crystal	symmetry	method	remark	ω$_{max}$(Γ) [cm^-1]
MgCd$_3$TeSe$_3$	R3m, No. 160	MACE-MPA-0 (machine-learned potential)	without LO-TO splitting	242